{"formula": "NaLiGa2Te4", "sg": "I-4, #82", "case": "(100)-oriented surface, 6.8-Å-thick slab", "xc": "DFT (PBEsol)", "surface energy [J m⁻²]": 0.33}